Calculated properties

r²SCAN+rVV10 run on vacancy-ordered double perovskite Cs₂TeBr₆ finished: total magnetic moment per atom = 0.00 μB/atom
r2SCAN meta-GGA run on monoclinic SbTe₂ [C2/m, no. 12] finished: total magnetic moment per atom = 0.00 μB/atom
r2SCAN meta-GGA run on Ag3AsSe4 [I-43m] finished: total magnetic moment per atom = 0.00 μB/atom
r²SCAN+U+rVV10 run on tetragonal MnCs₂Br₂Cl₄ [I4/mmm, no. 139] finished: total magnetic moment per atom = 0.00 μB/atom
DFT (PBE) run on MgZnS2 [Pna21] finished: total magnetic moment per atom = 0.00 μB/atom
r²SCAN+U run on monoclinic AlFeY₂O₆ [P2₁/c, no. 14] finished: total magnetic moment per atom = 0.00 μB/atom
r2SCAN meta-GGA run on cubic BiRbO₃ [Pm3̄m, no. 221] finished: total magnetic moment per atom = 0.00 μB/atom
DFT (PBE) run on Li2SrSiO4 [I-42m] finished: total magnetic moment per atom = 0.00 μB/atom
r2SCAN meta-GGA run on rhombohedral CdHf₃ [R3m, no. 160] finished: total magnetic moment per atom = 0.00 μB/atom
r2SCAN meta-GGA run on rhombohedral YLuO₃ [R3c, no. 161] finished: total magnetic moment per atom = 0.00 μB/atom
r2SCAN meta-GGA run on tetragonal Au₂CaGe₂ [I4/mmm, no. 139] finished: total magnetic moment per atom = 0.00 μB/atom
r2SCAN meta-GGA run on orthorhombic BeBa₂As₂ [Ibam, no. 72] finished: total magnetic moment per atom = 0.00 μB/atom